Simulation summary

Task: estimate the rev-vdW-DF2//r2SCAN+rVV10 result for tetrakis(dimethylamido)hafnium adsorbed on a full inhibitor layer of aniline (bound by aniline → C6H6N* + ½ H2; 1.9 per nm²), less one molecule per cell, on clean (0001) surface of ruthenium (1.57 nm² cell) (remark: not checked against measurements).
Answer: energy change on adsorption of the intact molecule (negative if bound) -2.32 eV